DFT results

a Si dangling bond (backed by two Si and one O) with added H near the interface of HfSiO4 on Si(001), 0.7 Å into the Si from interface 1, the upper (001) face of Si against HfSiO4 by r²SCAN (remark: one site in one model; a lower structure may be missing; the same calculation in HSE06 missed its lab check) -> binding energy ΔE$_b$ at E$_F$ − E$_V$(Si) = 0 (reference: H interstitial 7.9 Å into the Si, positive for a bound state) 2.25 eV, binding energy E$_B$ (reference: H interstitial 7.9 Å into the Si, E$_F$ = (E$_C$ + E$_V$)/2 in Si, positive means bound) 2.68 eV, binding energy E$_b$ vs. H_i located 7.9 Å into the Si (E$_F$ at the Si CBM, positive = bound) 2.65 eV